Computed values

DFT-HSE06 predicts that ordered W<sub>0.5</sub>Mo<sub>0.5</sub>GeSi (P4/mmm, no. 123) has a density of electronic states g(E) within roughly 0.2 eV on either side of the Fermi level of 0.059 states/eV per atom.

DFT-HSE06 predicts that a nanosheet of tantalum manganese sulfide (TaMn<sub>2</sub>S<sub>6</sub>) (C2/m, no. 12) (1 layer) has a density of electronic states g(E) within roughly 0.2 eV on either side of the Fermi level of 0.206 states/eV per atom, a spin polarisation of the electronic states near the Fermi level of 69.66 % and a maximum local spin moment of 3.518 Bohr magnetons.

vdW-DF-cx gives the (11-20) surface of Mo-Co-Ni compound MoCoNi (P3m1, no. 156) (6.5 Å film) a density of electronic states g(E) within roughly 0.2 eV on either side of the Fermi level of 1.397 states/eV per atom, a spin polarisation of the electronic states near the Fermi level of -11.00 % and a maximum local spin moment of 1.112 Bohr magnetons.

DFT-r2SCAN predicts that a (110) thin film of Mn-Ni-Al compound MnNi<sub>2</sub>Al<sub>3</sub> (about 8 Å thick) has a density of electronic states g(E) within roughly 0.2 eV on either side of the Fermi level of 0.399 states/eV per atom, a spin polarisation of the electronic states near the Fermi level of -13.24 % and a maximum local spin moment of 3.728 Bohr magnetons.

DFT-HSE06 predicts that the (001) surface of yttrium gold silicide (YAuSi) (Pnma, no. 62) (7.7 Å film) has a density of electronic states g(E) within roughly 0.2 eV on either side of the Fermi level of 0.432 states/eV per atom.

DFT-HSE06 gives the (10-10) surface of yttrium scandium sulfide (YSc<sub>2</sub>S<sub>3</sub>) (P-3m1, no. 164) (6.4 Å film) a density of electronic states g(E) within roughly 0.2 eV on either side of the Fermi level of 0.567 states/eV per atom.

DFT-PBEsol gives the (100) surface of NbW4Mo (C2/m) (7.8 Å film) a density of electronic states g(E) within roughly 0.2 eV on either side of the Fermi level of 0.822 states/eV per atom.

DFT-PBEsol gives the (10-10) surface of Ti-Co-Cu compound Ti<sub>3</sub>Co<sub>2</sub>Cu<sub>3</sub> (P-62m, no. 189) (5.6 Å film) a density of electronic states g(E) within roughly 0.2 eV on either side of the Fermi level of 1.131 states/eV per atom.

DFT-r2SCAN predicts that the (010) surface of La-Y-Ir-Ga compound LaYIrGa (Amm2, no. 38) (6.2 Å film) has a density of electronic states g(E) within roughly 0.2 eV on either side of the Fermi level of 0.848 states/eV per atom.

DFT-HSE06 gives the (001) surface of MgPd7Sb2As2 (C2/m) (15.0 Å film) a density of electronic states g(E) within roughly 0.2 eV on either side of the Fermi level of 0.416 states/eV per atom.

DFT-PBEsol predicts that lanthanum silver aluminum germanide (La<sub>3</sub>AgAl<sub>3</sub>Ge<sub>2</sub>) (P-62m, no. 189) has a density of electronic states g(E) within roughly 0.2 eV on either side of the Fermi level of 0.469 states/eV per atom, a G<sub>Hill</sub> of 36.60 GPa, a modulus of elasticity (Hill average) of 94.43 GPa, a C<sub>11</sub> of 97.89 GPa, a C<sub>12</sub> of 60.90 GPa and a C<sub>13</sub> of 54.77 GPa.

TASK predicts that the Pt-Pd compound Pt<sub>3</sub>Pd (P6<sub>3</sub>/mmc, no. 194) has a density of electronic states g(E) within roughly 0.2 eV on either side of the Fermi level of 1.704 states/eV per atom.

EV93 predicts that Y4AgAl3 (P4/mmm) has a density of electronic states g(E) within roughly 0.2 eV on either side of the Fermi level of 0.590 states/eV per atom.

DFT-r2SCAN gives the (001) surface of Ir-Ni-Ga compound Ir<sub>6</sub>NiGa<sub>5</sub> (Immm, no. 71) (6.4 Å film) a density of electronic states g(E) within roughly 0.2 eV on either side of the Fermi level of 0.590 states/eV per atom, a spin polarisation of the electronic states near the Fermi level of 0.06 % and a maximum local spin moment of 0.607 Bohr magnetons.

DFT-HSE06 gives LaIr<sub>2</sub>B<sub>2</sub>C (I4/mmm, no. 139) a density of electronic states g(E) within roughly 0.2 eV on either side of the Fermi level of 0.314 states/eV per atom.

r²SCAN+SOC predicts that the Ti-Ta-Cu compound Ti<sub>2</sub>TaCu<sub>6</sub> (P6/mmm, no. 191) has a density of electronic states g(E) within roughly 0.2 eV on either side of the Fermi level of 0.468 states/eV per atom.

DFT-PBEsol predicts that the (100) surface of YNi2SiP (I4mm) (7.7 Å film) has a density of electronic states g(E) within roughly 0.2 eV on either side of the Fermi level of 0.633 states/eV per atom.

DFT-r2SCAN gives the (100) surface of RbCuFCl<sub>2</sub> (I4/mcm, no. 140) (7.3 Å film) (remark: doubtful: the k-mesh, or the interpolation on it, may be too coarse) a density of electronic states g(E) within roughly 0.2 eV on either side of the Fermi level of 0.215 states/eV per atom.

DFT-HSE06 gives the (11-20) surface of Y3Sc2 (R-3m) (3.4 Å film) a density of electronic states g(E) within roughly 0.2 eV on either side of the Fermi level of 1.704 states/eV per atom.

vdW-DF-cx predicts that the (110) surface of MoRh2Al (P4/mmm) (6.0 Å film) has a density of electronic states g(E) within roughly 0.2 eV on either side of the Fermi level of 0.941 states/eV per atom.

OFR2 predicts that a nanosheet of platinum palladium selenide (PtPdSe<sub>4</sub>) (C2/m, no. 12) (2 layers) has a density of electronic states g(E) within roughly 0.2 eV on either side of the Fermi level of 0.222 states/eV per atom.

DFT-HSE06 predicts that the (101) surface of Cr-Rh compound Cr<sub>8</sub>Rh (I4/mmm, no. 139) (8.1 Å film) has a density of electronic states g(E) within roughly 0.2 eV on either side of the Fermi level of 0.613 states/eV per atom.

HISS predicts that a (11-20) film of MgYAu4Zn2 (about 9 Å thick, with Cd for the outermost Au) has a density of electronic states g(E) within roughly 0.2 eV on either side of the Fermi level of 0.319 states/eV per atom.

DFT-PBEsol predicts that the Ag-In compound Ag<sub>4</sub>In (R-3m, no. 166) (remark: doubtful) has a density of electronic states g(E) within roughly 0.2 eV on either side of the Fermi level of 0.319 states/eV per atom.

DFT-HSE06 gives the Co-Cu-In compound CoCuIn<sub>3</sub> (P3m1, no. 156) a density of electronic states g(E) within roughly 0.2 eV on either side of the Fermi level of 0.295 states/eV per atom.

PBEsol+SOC gives the (100) surface of CaCo2P2 (P4/nmm) (3.8 Å film) a density of electronic states g(E) within roughly 0.2 eV on either side of the Fermi level of 0.834 states/eV per atom, a maximum local spin moment of 0.945 Bohr magnetons and a maximum on-site orbital magnetic moment (absolute value) of 0.087 Bohr magnetons.

HISS+SOC gives a nanosheet of tantalum tin platinum selenide (TaSn<sub>2</sub>PtSe<sub>8</sub>) (Pm, no. 6) (2 layers) a density of electronic states g(E) within roughly 0.2 eV on either side of the Fermi level of 0.168 states/eV per atom.

r²SCAN+SOC gives the (110) surface of Zr-Ti-Ag compound Zr<sub>3</sub>Ti<sub>2</sub>Ag (P4/mmm, no. 123) (8.7 Å film) a density of electronic states g(E) within roughly 0.2 eV on either side of the Fermi level of 1.385 states/eV per atom.

DFT-r2SCAN gives a (001) thin film of Co-Ni-Al compound CoNi<sub>2</sub>Al<sub>2</sub> (about 7 Å thick (on the ordered crystal's own axes)) a density of electronic states g(E) within roughly 0.2 eV on either side of the Fermi level of 0.672 states/eV per atom.

DFT-r2SCAN gives the (010) surface of lanthanum aluminum silicide (La<sub>3</sub>Al<sub>3</sub>Si) (Imm2, no. 44) (8.8 Å film) a density of electronic states g(E) within roughly 0.2 eV on either side of the Fermi level of 0.838 states/eV per atom.

DFT-r2SCAN predicts that Pd2AuCu3 (P4/mmm) has a density of electronic states g(E) within roughly 0.2 eV on either side of the Fermi level of 0.259 states/eV per atom.

DFT-r2SCAN predicts that the Zr-Ga-Al compound Zr<sub>6</sub>Ga<sub>2</sub>Al (P-62m, no. 189) has a density of electronic states g(E) within roughly 0.2 eV on either side of the Fermi level of 1.081 states/eV per atom.